Simulation summary

Q: What does r²SCAN+D3(BJ) give for TaNbMo2Se8 (Cm)?
A: The mean distance from Ta to its 6 nearest neighbours is 2.572 Å and the mean distance from Nb to its 6 nearest neighbours is 2.577 Å.

Q: What does DFT (r2SCAN) give for Hf4Ta3C7 (C2/m)?
A: The mean distance from Ta to its 6 nearest neighbours is 2.251 Å.

Q: What does hybrid DFT (HSE06) give for Ga4Ta3NbO16 (C2)?
A: The mean distance from Ta to its 6 nearest neighbours is 1.995 Å and the mean distance from Nb to its 6 nearest neighbours is 1.994 Å.

Task: estimate the hybrid DFT (HSE06) result for La2TaNbO8 (Cm).
Answer: mean distance from Ta to its 6 nearest neighbours 1.985 Å and mean distance from Nb to its 6 nearest neighbours 1.982 Å